Q: What does DFT (r2SCAN) give for hexagonal WTi2HfS8 (P-6m2) (remark: doubtful: the average over energy may be far from the value at the Fermi level itself, and can even change the other way)?
A: The density of states within about 0.4 eV of the Fermi energy is 0.167 states/eV per atom.

Q: What does DFT (r2SCAN) give for TiSi5C6 (P3m1) (remark: doubtful: it includes the strain energy of another functional's geometry)?
A: The formation energy per atom is -0.31 eV/atom.

Q: What does optB88-vdW give for TaW3S7Se (P3m1)?
A: The density of states within about 0.4 eV of the Fermi energy is 0.177 states/eV per atom.

Task: estimate the revPBE+D3(BJ) result for 4H-SiC (started as P63mc) (remark: doubtful: it includes the strain energy of another functional's geometry).
Answer: formation energy per atom -0.35 eV/atom
As measured, SiC (P63mc) has a formation enthalpy of -66.6 kJ/mol (4H).